Within r²SCAN, a neutral In vacancy (site 5 of 7) in In7AlAs8 (space group R3m) (48-atom cell) is found to have an avg. 1NN radial relaxation around the defect (+ outward, − inward) of -0.321 Å and a largest host-atom relaxation distance of 0.398 Å.